Computed values

transition-state theory on r2SCAN+rVV10 gives SiH3(NSi2H6) adsorbed on a full inhibitor layer of butanethiol (bound by BuSH → C4H9S* + ½ H2; 5.6 per nm²), less one molecule per cell, on bare TiN(100) (1.78 nm² cell) (remark: not checked against measurements; its electronic state is in doubt; the reference layer relaxed to a lower form; with estimated vibrations) a base-10 logarithm of the rate constant for desorption of the intact molecule in s⁻¹ at 150 °C of 12.9.
transition-state theory on rev-vdW-DF2//r2SCAN+rVV10 gives tricarbonyl(cycloheptatriene)molybdenum adsorbed on a full inhibitor layer of 3-hexyne (bound by hexyne → C6H9* + ½ H2; 3.4 per nm²), less one molecule per cell, on clean W(110) (1.48 nm² cell) (remark: not checked against measurements; it binds more strongly between the inhibitors; with estimated vibrations) a base-10 logarithm of the rate constant for desorption of the intact molecule in s⁻¹ at 150 °C of 11.9.